crystal  space group  theory  ρ(300 K) [μΩ cm]
Cd1 Pd2 Ra2  Immm, orthorhombic  r2SCAN  61.1
Al1 La1 Si2  P-3m1, trigonal  r2SCAN  28.6
N1 Na1 Sr3  P6_3/mmc, hexagonal  r2SCAN  18.0
Cu2 Ni1 Zn1  P4/mmm, tetragonal  PBEsol  3.9
N2 Sc1 Zr1  P4/mmm, tetragonal  PBEsol  9.8
H2 Zn1 Zr2  I4/mmm, tetragonal  r2SCAN  43.7
P2 Se1 Y3  Immm, orthorhombic  r2SCAN  15.7
B2 Ti1 V1  Amm2, orthorhombic  r2SCAN  13.9
Al1 Li1 Pt1 Rh1  F-43m, cubic  PBEsol  2.9
As1 Sn1 Th1  P4/nmm, tetragonal  r2SCAN  32.1
Cd2 Sn1 Yb1  P4/mmm, tetragonal  r2SCAN  14.7
Cu1 Ni1 Sn2  P-3m1, trigonal  PBEsol  6.5
NaCl-type ThGe  -  r2SCAN  37.3
Ag1 Bi2 Zr6  P-62m, hexagonal  PBEsol  66.3
La1 Pt1  Cmcm, orthorhombic  PBEsol  15.7
Ac1 Al1 Si1  I4_1md, tetragonal  PBEsol  36.6